Simulation summary

the (112̄5) twin in WC-type TaN was studied in r2SCAN (remark: not checked against measurements), where its ideal fracture energy referenced to plain, relaxed crystal surfaces equals 4.60 J/m² and its bulk W_sep on the GB planes equals 7.61 J/m².
An O atom (bonded to H and C, and to Ir of the surface) of intact adsorbed hexafluoroacetylacetone (enol) on Ir(111), with a quarter layer of O in fcc hollows (2×2) (coverage 0.98 per nm²) was studied in PBEsol ΔSCF on r2SCAN+rVV10 geometries (remark: its lab check passed, but had no case like this; a bond of the surface opens), where its O 1s binding energy (referenced to the Fermi level, calibrated to one measured line) equals 532.70 eV.
The reaction O-H* + Hf(OiPr)4 → O-Hf(OiPr)3* + iPrOH (Hf(OiPr)4 = tetraisopropoxohafnium) on Cu₂O(100) with 5.6×10¹⁴ cm⁻² bridging OH (copper native oxide model) (1.43 nm² cell) was studied in r2SCAN+rVV10 (remark: this method missed its lab check on barriers; crowded by its periodic images), where its ETS relative to the separated reactants equals -1.63 eV.
Within ωB97M-V/SMD//B3LYP-D4, the wet-etch step in which HCl in water breaks the Si-O bond of the SiO₂ cluster model Si(OH)₃-OSi(OH)₃ (3 further explicit waters, etchant at 1 mol/L, its parts already together, associative path) (remark: this method missed its lab check) is found to have an E_elec(RC) rel. to isolated reactants of -68.5 kJ mol⁻¹, a ΔE_elec of TS1 (Si–Cl formation, 2 H transfers) vs. separated reactants of 0.2 kJ mol⁻¹, an electronic energy of the adduct intermediate relative to the separated reactants of -1.8 kJ mol⁻¹, a relative electronic energy of TS2 (Si-O scission, separated reactants as zero) of 14.3 kJ mol⁻¹ and a relative electronic energy of the product complex (separated reactants set to zero) of -16.2 kJ mol⁻¹.